Calculated properties

B2GP-PLYP-D3(BJ)//ωB97X-D3(BJ) predicts that the gas-phase EI fragmentation NHCl₂ + e⁻ → [NCl₂]⁺ + H + 2e⁻ (remark: not checked against measurements) has a thermochemical threshold energy at 0 K of 13.29 eV.
r2SCAN-D4//ωB97X-D3(BJ) gives dissociative ionization of gaseous VBr₄ into VBr₃ + Br⁺ + 2 e⁻ by electron impact (remark: not checked against measurements) a thermochemical threshold energy at 0 K of 14.69 eV.
CCSD(T)//ωB97X-D3(BJ) gives the gas-phase ion-pair formation e⁻ + SiHEt3 → SiEt3⁺ + H⁻ + e⁻ (remark: not checked against measurements) a thermochemical threshold energy at 0 K of 9.33 eV.
PBE0-D3(BJ)//ωB97X-D3(BJ) gives the gas-phase dissociative ionization e⁻ + Cu(NEtMe) → Cu + NEtMe⁺ (rearranged) + 2 e⁻ (remark: not checked against measurements) a thermochemical threshold energy at 0 K of 7.01 eV.